Computed values

Within PET-OMat-S (machine-learned potential), Ni5Pd5Pt2Fe4 [Cm] is found to have an energy of formation of -0.11 eV/atom.